Calculated properties

## Sr2Au4Al3Ge (P-4m2, No. 115), neutral antisite Al on the Ge sublattice (Al_Ge), 40-atom supercell, referenced to the pure elements
PET-MAD-S 1.6 (machine-learned potential) results
formation energy: -0.6 eV

## La2AgAs2S (C2/m)
HSE06 results
formation energy from the elements: -1.4 eV atom⁻¹

## La2AsTe (Pmmn, No. 59)
HSE06 results
formation energy from the elements: -1.9 eV atom⁻¹

## Ba2PbF6 (Immm)
PET-MAD-S 1.6 (machine-learned potential) results
remark: without LO-TO splitting
highest optical phonon frequency at Γ: 310 cm⁻¹